Simulation summary

At the PBEsol level, NaRbAsH (space group P3m1) (in the CsNaAsH lattice) (remark: doubtful) shows a ⟨ε∞⟩ of 5.620 and a polarization-averaged long-wavelength refractive index of 2.371. At the PBEsol level, ordered Cd0.6Zn0.4Te (space group R3m) (remark: doubtful) shows a ⟨ε∞⟩ of 9.162, an average lattice thermal conductivity at 300 K of 4.034 W/(m·K), a phonon thermal conductivity perpendicular to the c-axis at 300 K of 4.295 W/(m·K), a lattice thermal conductivity κL along c at 300 K of 3.512 W/(m·K), an isotropic average of the lattice thermal conductivity tensor at 300 K in the absence of isotopic disorder of 4.104 W/(m·K) and a polarization-averaged long-wavelength refractive index of 3.027. According to PBEsol, BeZnCd2S4 (space group P-42m) has a ⟨ε∞⟩ of 6.094, a polarization-averaged long-wavelength refractive index of 2.469 and a birefringence Δn (ne − no) of 0.039. At the PBEsol level, CdSiP2 (space group I-42d) (+3.6% uniaxial strain along [110]) (remark: doubtful) shows a ⟨ε∞⟩ of 11.20 and a polarization-averaged long-wavelength refractive index of 3.346. In the lab, unstrained CdSiP2 (I-42d) shows a refractive index of 3.414 (at 632.8 nm, in the basal plane, 300 K). At the AK13 level, tricalcium tungstate (space group C2/m) (uniaxially strained by +3% along [100], zero transverse strain) shows a ⟨ε∞⟩ of 3.773 and a polarization-averaged long-wavelength refractive index of 1.942. At the LDA level, strontium diphosphate (space group C2/m) shows a ⟨ε∞⟩ of 2.717 and a polarization-averaged long-wavelength refractive index of 1.648. According to PBEsol, aluminium nitride (space group F-43m) has a ⟨ε∞⟩ of 4.646, a polarization-averaged long-wavelength refractive index of 2.155 and a birefringence Δn (ne − no) of 0.000. Experimentally, AlN (F-43m) has an electronic permittivity of 4.2 (zinc blende). Experimentally, AlN (wurtzite, P63mc) has a refractive index of 2.15 (300 K, infrared). According to r2SCAN, Al2Te4Se (space group I4/m) has a ⟨ε∞⟩ of 11.17 and a polarization-averaged long-wavelength refractive index of 3.342. According to r2SCAN, Ag2Li2ZrO4 (silver lithium zirconium oxide) (space group C2/m) has a ⟨ε∞⟩ of 4.625 and a polarization-averaged long-wavelength refractive index of 2.151. At the PBEsol level, MgZn4S3Te2 (space group Imm2) (+2% uniaxial strain along [100], other dimensions held) (remark: doubtful) shows a ⟨ε∞⟩ of 6.878 and a polarization-averaged long-wavelength refractive index of 2.623. At the PBEsol level, CsYZnSe3 (cesium yttrium zinc selenide) (space group Cmcm) shows a ⟨ε∞⟩ of 5.693 and a polarization-averaged long-wavelength refractive index of 2.386. At the PBEsol level, Zn3CdSSe2Te (space group P1) (+1.6% uniaxial strain along [001], other dimensions held) (remark: doubtful) shows a ⟨ε∞⟩ of 7.785 and a polarization-averaged long-wavelength refractive index of 2.790. According to EV93, CsCaCO3F (space group P-6m2) has a ⟨ε∞⟩ of 2.546, a polarization-averaged long-wavelength refractive index of 1.596 and a birefringence Δn (ne − no) of -0.116. According to r2SCAN, ScPOTeSe2 (space group P1) (on the lattice of AlPOTeSe2) (remark: doubtful) has a ⟨ε∞⟩ of 6.586 and a polarization-averaged long-wavelength refractive index of 2.566. At the PBEsol level, intermetallic MgTiRhIn (space group F-43m) (remark: doubtful) shows a ⟨ε∞⟩ of 24.96 and a polarization-averaged long-wavelength refractive index of 4.996. According to r2SCAN+D4, CsCuClBr (space group Cmcm) has a ⟨ε∞⟩ of 3.428 and a polarization-averaged long-wavelength refractive index of 1.851. According to PBEsol, lead metatantalate (space group C2/m) has a ⟨ε∞⟩ of 4.849 and a polarization-averaged long-wavelength refractive index of 2.202. According to r2SCAN+D3(BJ)-ATM, InSrBaAsO6 (space group F-43m) (remark: doubtful) has a ⟨ε∞⟩ of 4.405 and a polarization-averaged long-wavelength refractive index of 2.099. According to r2SCAN, ScZnRhO4 (scandium zinc rhodium oxide) (space group Imma) (-0.75% (100) biaxial strain) (remark: doubtful) has a ⟨ε∞⟩ of 5.409 and a polarization-averaged long-wavelength refractive index of 2.326. At the r2SCAN level, ordered Ag2ZnSiSe1.5S2.5 (space group P1) shows a ⟨ε∞⟩ of 6.178 and a polarization-averaged long-wavelength refractive index of 2.486. At the r2SCAN+D3(BJ) level, LaYTa2O8 (lanthanum yttrium tantalum oxide) (space group P2) (-1.2% (001) biaxial strain) shows a ⟨ε∞⟩ of 4.347 and a polarization-averaged long-wavelength refractive index of 2.085. At the PBEsol level, TaLa2NaS2O4 (space group P1) shows a ⟨ε∞⟩ of 5.330 and a polarization-averaged long-wavelength refractive index of 2.309. At the r2SCAN level, Cs3KI4 (space group Cmmm) shows a ⟨ε∞⟩ of 2.652 and a polarization-averaged long-wavelength refractive index of 1.629. At the PBEsol level, AlB4N3P2 (space group Imm2) (remark: doubtful) shows a ⟨ε∞⟩ of 7.850, an average lattice thermal conductivity at 300 K of 9.049 W/(m·K), an isotropic average of the lattice thermal conductivity tensor at 300 K in the absence of isotopic disorder of 9.147 W/(m·K) and a polarization-averaged long-wavelength refractive index of 2.802.